DFT results

Crystal; System; Theory; Remark; Result
amorphous InGaZnO4 (cooled at 3 K/ps); "Zn atom (bonded to 4 O; 3.94 Å from the defect) at an O vacancy holding one H (charge -1; as H on metal; the missing O was bonded to 2 In and 1 Ga; nearest metals Ga at 1.5 Å, In at 1.8 Å, In at 2.3 Å, Zn at 3.1 Å and Zn at 3.2 Å)"; r²SCAN; "such values missed their lab check; a learned potential made the glass; it may ionize in a larger cell; metals trap two of the electrons, and in HSE06 such forms are almost never as stable as charge +1"; "⁶⁷Zn quadrupole coupling constant (C_Q) 11.4 MHz; quadrupolar asymmetry parameter ηQ 0.06"
amorphous In-Zn oxide (In:Zn = 1:3); "Zn atom (bonded to 4 O; 2.30 Å from the defect) at interstitial H (charge -1; as a hydroxyl; nearest metals Zn at 2.3 Å, Zn at 2.3 Å, Zn at 2.4 Å, Zn at 2.5 Å and Zn at 2.7 Å)"; HSE06 on r2SCAN geometries; "such values missed their lab check; a learned potential made the glass; it may ionize in a larger cell; metals trap two of the electrons, and in HSE06 such forms are almost never as stable as charge +1; includes a lasting rearrangement of the glass"; ⁶⁷Zn quadrupole coupling constant (C_Q) 26.7 MHz
amorphous phase of In-Ga-Zn-O with 1:1:2 cation stoichiometry; "Zn atom (bonded to 4 O; 2.59 Å from the defect) at interstitial H (charge -1; as H on metal; nearest metals Zn at 1.6 Å, Zn at 1.9 Å, Zn at 2.6 Å, Ga at 2.8 Å and Zn at 3.2 Å)"; r²SCAN; "such values missed their lab check; a learned potential made the glass; usually not the lowest form at this charge"; "⁶⁷Zn quadrupole coupling constant (C_Q) -14.6 MHz; quadrupolar asymmetry parameter ηQ 0.56"
amorphous In-Ga-Zn oxide (In:Ga:Zn = 5:1:3); "Zn atom (bonded to 4 O; 3.20 Å from the defect) at an O vacancy holding one H (charge -1; as H on metal; the missing O was bonded to 3 In and 1 Zn; nearest metals In at 1.7 Å, Zn at 2.1 Å, In at 2.5 Å, In at 2.6 Å and In at 3.4 Å)"; HSE06 on r2SCAN geometries; "such values missed their lab check; a learned potential made the glass; it may ionize in a larger cell; metals trap two of the electrons, and in HSE06 such forms are almost never as stable as charge +1"; ⁶⁷Zn quadrupole coupling constant (C_Q) 17.9 MHz
amorphous Ga-Zn mixed oxide with a molar Ga-to-Zn ratio of 1:1; Zn atom (bonded to 4 O at 1.93 to 2.21 Å), quenched, defect-free, sample ID 1; LAK on r2SCAN geometries; "such values missed their lab check; a learned potential made the glass; the sign means little, as η is near 1"; ⁶⁷Zn quadrupole coupling constant (C_Q) 29.7 MHz
amorphous Ga-Zn mixed oxide with a molar Ga-to-Zn ratio of 1:5; "Zn atom (bonded to 4 O; 3.33 Å from the defect) at an O vacancy holding two H (charge 0; as two H on metals; the missing O was bonded to 4 Zn; nearest metals Zn at 1.7 Å, Zn at 1.8 Å, Zn at 2.8 Å, Zn at 2.9 Å and Zn at 3.7 Å)"; LAK on r2SCAN geometries; "such values missed their lab check; a learned potential made the glass"; ⁶⁷Zn quadrupole coupling constant (C_Q) 27.0 MHz
amorphous Ga-Zn mixed oxide with a molar Ga-to-Zn ratio of 1:2; "Zn atom (bonded to 5 O; 3.57 Å from the defect) at interstitial H (charge +1; as a hydroxyl; nearest metals Zn at 2.3 Å, Zn at 2.4 Å, Ga at 2.5 Å, Zn at 2.5 Å and Zn at 2.6 Å)"; r²SCAN; "such values missed their lab check; a learned potential made the glass; the sign means little, as η is near 1"; "⁶⁷Zn quadrupole coupling constant (C_Q) 11.7 MHz; quadrupolar asymmetry parameter ηQ 0.93"
amorphous phase of In-Ga-Zn-O with 1:1:4 cation stoichiometry; "Zn atom (neighbours O at 1.87, 2.03 and 2.24 Å; H at 1.60 Å; nearest metal Ga at 2.69 Å; 1.6 Å from the defect) at interstitial H (charge -1; as H on metal; nearest metals Zn at 1.6 Å, Zn at 1.7 Å, Zn at 2.9 Å, Ga at 3.2 Å and In at 3.5 Å)"; HSE06 on r2SCAN geometries; "such values missed their lab check; a learned potential made the glass; usually not the lowest form at this charge; includes a lasting rearrangement of the glass"; "⁶⁷Zn quadrupole coupling constant (C_Q) 31.9 MHz; quadrupolar asymmetry parameter ηQ 0.86"
amorphous In-Zn mixed oxide with a molar In-to-Zn ratio of 1:2; "Zn atom (with a share of the trapped electrons; neighbours O at 1.95, 1.96 and 2.07 Å; nearest metal In at 2.58 Å; 3.04 Å from the defect) at interstitial H (charge -1; as a hydroxyl; nearest metals Zn at 2.3 Å, Zn at 2.4 Å, Zn at 2.5 Å, In at 2.8 Å and Zn at 3.0 Å)"; LAK on r2SCAN geometries; "such values missed their lab check; a learned potential made the glass; metals trap two of the electrons, and in HSE06 such forms are almost never as stable as charge +1"; "⁶⁷Zn quadrupole coupling constant (C_Q) 15.6 MHz; quadrupolar asymmetry parameter ηQ 0.57"
amorphous In-Ga-Zn oxide (In:Ga:Zn = 1:3:2); Zn atom (bonded to 5 O at 2.00 to 2.31 Å), defect-free, quenched sample 1; r²SCAN; "such values missed their lab check; a learned potential made the glass; the sign means little, as η is near 1"; "⁶⁷Zn quadrupole coupling constant (C_Q) -19.2 MHz; quadrupolar asymmetry parameter ηQ 0.91"
amorphous phase of In-Ga-Zn-O with 1:3:6 cation stoichiometry; Zn atom (bonded to 4 O at 1.93 to 2.07 Å), quenched, defect-free, sample ID 1; r²SCAN; "such values missed their lab check; a learned potential made the glass"; "⁶⁷Zn quadrupole coupling constant (C_Q) -17.5 MHz; quadrupolar asymmetry parameter ηQ 0.47"
amorphous phase of In-Ga-Zn-O with 3:1:2 cation stoichiometry; Zn atom (bonded to 4 O at 1.89 to 2.02 Å), quenched, defect-free, sample ID 2; r²SCAN; "such values missed their lab check; a learned potential made the glass"; "⁶⁷Zn quadrupole coupling constant (C_Q) 17.6 MHz; quadrupolar asymmetry parameter ηQ 0.25"
amorphous phase of In-Ga-Zn-O with 5:1:6 cation stoichiometry; "Zn atom (bonded to 4 O; 2.85 Å from the defect) at interstitial H (charge -1; as a hydroxyl; nearest metals Zn at 2.3 Å, Zn at 2.4 Å, Zn at 2.8 Å, Zn at 2.8 Å and In at 2.8 Å)"; r²SCAN; "such values missed their lab check; a learned potential made the glass; it may ionize in a larger cell; metals trap two of the electrons, and in HSE06 such forms are almost never as stable as charge +1; includes a lasting rearrangement of the glass"; "⁶⁷Zn quadrupole coupling constant (C_Q) -20.0 MHz; quadrupolar asymmetry parameter ηQ 0.70"
amorphous Ga-Zn mixed oxide with a molar Ga-to-Zn ratio of 2:1; "Zn atom (bonded to 5 O; 3.73 Å from the defect) at an O vacancy holding one H (charge -1; as H on metal; the missing O was bonded to 2 Ga and 1 Zn; nearest metals Ga at 1.3 Å, Ga at 2.0 Å, Zn at 2.1 Å, Ga at 3.1 Å and Ga at 3.3 Å)"; HSE06 on r2SCAN geometries; "such values missed their lab check; a learned potential made the glass; metals trap two of the electrons, and in HSE06 such forms are almost never as stable as charge +1"; ⁶⁷Zn quadrupole coupling constant (C_Q) 25.8 MHz